First-principles data

[PBE0-D3(BJ) on r2SCAN+rVV10 geometries] hydrogenated amorphous silicon carbide (a-SiC:H, 42 at.% H, Si40C44H60 cell), reaction Si-H + H2S → Si-SH + H2 of one molecule with one Si-H bond, at one 1.5 Å bond picked for a low transition state, with the attacked Si bonded to 1 H and 3 C, and the leaving H to 1 Si (remark: the same calculation in r2SCAN+rVV10 missed its lab check on reaction energies; the glass is a bond-switching model): E_products − E_reactants (free molecule and empty glass as reactants, byproduct removed to the gas phase) = -0.49 eV